Simulation summary

* Bi2 Se3, point defect V_Se⁰ (3-fold site) in a sheet, 35-atom cell: HSEsol (remark: doubtful) computed largest energy gap near the Fermi level 0.801 eV
* Mo1 Si6 W2 (Fmmm, No. 69), (001) facet, 20.4 Å film: rVV10 (remark: doubtful: it includes the strain energy of another functional's geometry) surface energy per unit area 2.44 J/m^2
* ordered Na0.5Li0.5YO2 (P21, No. 4): PBEsol computed largest energy gap near the Fermi level 4.285 eV, computed highest occupied to lowest unoccupied eigenvalue gap 4.285 eV
* ordered In0.5Ga1.5O3 (Cm, No. 8), point defect V_O⁰ (site 3 of 6), 30-atom cell: PBE average outward relaxation of the first-neighbor shell around the defect -0.031 Å, largest host-atom relaxation distance 0.288 Å